| Compound | Case | Functional | Remark | Core-level Ni 2p3/2 binding-energy shift (relative to the substrate's own line) [eV] | Initial-state part of the Ni 2p3/2 shift (relative to the substrate's own line) [eV] | Final-state (screening) part of the Ni 2p3/2 shift (relative to the substrate's own line) [eV] |
|---|---|---|---|---|---|---|
| clean (010) face of orthorhombic NiSi (Pnma, shortest axis b) | surface Ni atom (bonded to 4 Si, and to Cl of the adsorbate; 0.2 Å above the adsorbate-free surface's top heavy atom; one of 2 alike) beside intact adsorbed SOCl2, coverage 0.89 per nm² | r²SCAN ΔSCF on r²SCAN+rVV10 geometries | its lab check passed, but had no case like this; the thin slab distorts; the surface is metastable, as it has a lower form; at best metastable, as a reacted form is lower | -0.81 | -0.78 | -0.03 |